DFT results

Compound; Space group; Case; Theory; Remark; Result
Ba3Sr2In4; P-3m1; Na substituting for Sr, 1 in 8; HSE06 hybrid DFT; doubtful: it includes the strain energy of another functional's geometry; ΔE_sub 0.74 eV
triclinic Ba2Sr2Ca3; P-1; -; SOGGA; -; mean density of states in a window of roughly ±0.2 eV centred on EF 1.317 states/eV per atom
monoclinic Ge5Si; P21; neutral V_Ge (site 4 of 5), 24-atom cell; r2SCAN meta-GGA; -; "average outward relaxation of the first-neighbor shell around the defect -0.145 angstrom; largest atomic shift in the host crystal 0.326 angstrom"
CoPtNi3Al3; P4mm; neutral Ni-on-Co antisite, 32-atom cell; r2SCAN meta-GGA; -; mean density of states in a window of roughly ±0.4 eV centred on EF 0.670 states/eV per atom